Simulation summary

GaSnAsO6 (P-31c); r²SCAN; Sn 5p PDOS per atom integrated over occupied states: 0.9; Sn 5p-band center vs. VBM (occupied states): -4.43 eV; As 4s PDOS per atom integrated over occupied states: 0.7; As 4s-band center vs. VBM (occupied states): -9.48 eV; As 4p PDOS per atom integrated over occupied states: 1.1; As 4p-band center vs. VBM (occupied states): -5.40 eV
MnIn2Cl4 (Pbam); r²SCAN+U+rVV10; Mn 3d PDOS per atom integrated over occupied states: 5.2; Mn 3d-band center vs. VBM (occupied states): -3.72 eV; In 5s PDOS per atom integrated over occupied states: 1.8; In 5s-band center vs. VBM (occupied states): -2.65 eV; In 5p PDOS per atom integrated over occupied states: 0.9; Cl 3p PDOS per atom integrated over occupied states: 5.5
C2H4F7OSb (P21/c); r²SCAN+rVV10; C 2p PDOS per atom integrated over occupied states: 2.4; C 2p-band center vs. VBM (occupied states): -3.58 eV; O 2p PDOS per atom integrated over occupied states: 4.5; O 2p-band center vs. VBM (occupied states): -4.15 eV; F 2p PDOS per atom integrated over occupied states: 5.6; F 2p-band center vs. VBM (occupied states): -1.53 eV
ScRhSi3 (Cmmm); r²SCAN; Sc 3d PDOS per atom integrated over occupied states: 1.8; Sc 3d-band center vs. EF (occupied states): -2.00 eV; Rh 4d PDOS per atom integrated over occupied states: 8.5; Rh 4d-band center vs. EF (occupied states): -3.70 eV; Si 3p PDOS per atom integrated over occupied states: 2.8; Si 3p-band center vs. EF (occupied states): -3.89 eV
KAu4In6 (P-6m2); r²SCAN; In 5p PDOS per atom integrated over occupied states: 2.0; In 5p-band center vs. EF (occupied states): -3.61 eV
CaCo2Mn4O12 (C2); r²SCAN+U+rVV10; Co 3d PDOS per atom integrated over occupied states: 7.2; Co 3d-band center vs. VBM (occupied states): -2.14 eV; Mn 3d PDOS per atom integrated over occupied states: 4.8; Mn 3d-band center vs. VBM (occupied states): -4.15 eV; O 2p PDOS per atom integrated over occupied states: 4.9; O 2p-band center vs. VBM (occupied states): -3.31 eV
Nb2RhPd6 (C2/m); r²SCAN; Nb 4d PDOS per atom integrated over occupied states: 4.0; Nb 4d-band center vs. EF (occupied states): -3.13 eV; Rh 4d PDOS per atom integrated over occupied states: 8.3; Rh 4d-band center vs. EF (occupied states): -2.92 eV; Pd 4d PDOS per atom integrated over occupied states: 9.2; Pd 4d-band center vs. EF (occupied states): -3.28 eV
TlLa2CuSe4 (Cmcm); r²SCAN+rVV10; Cu 3d PDOS per atom integrated over occupied states: 9.7; Cu 3d-band center vs. VBM (occupied states): -1.70 eV; Se 4p PDOS per atom integrated over occupied states: 4.7; Se 4p-band center vs. VBM (occupied states): -2.43 eV
GdRh3 (P63/mmc); r²SCAN; Gd 5d PDOS per atom integrated over occupied states: 2.0; Gd 5d-band center vs. EF (occupied states): -2.50 eV; Gd 4f PDOS per atom integrated over occupied states: 7.1; Gd 4f-band center vs. EF (occupied states): -4.86 eV; Rh 4d PDOS per atom integrated over occupied states: 8.2; Rh 4d-band center vs. EF (occupied states): -2.57 eV
Ca5Au2Bi (I4/mcm); r²SCAN; Au 5d PDOS per atom integrated over occupied states: 9.8; Au 5d-band center vs. EF (occupied states): -4.95 eV; Bi 6s PDOS per atom integrated over occupied states: 1.9; Bi 6s-band center vs. EF (occupied states): -11.09 eV; Bi 6p PDOS per atom integrated over occupied states: 4.9; Bi 6p-band center vs. EF (occupied states): -2.60 eV
MoH5C9O3F3 (P1); r²SCAN+rVV10; O 2p PDOS per atom integrated over occupied states: 4.4; O 2p-band center vs. VBM (occupied states): -6.00 eV; F 2p PDOS per atom integrated over occupied states: 5.4; F 2p-band center vs. VBM (occupied states): -5.79 eV
K2MgNpO6 (Fm-3m); r²SCAN; O 2p PDOS per atom integrated over occupied states: 4.7; O 2p-band center vs. EF (occupied states): -2.11 eV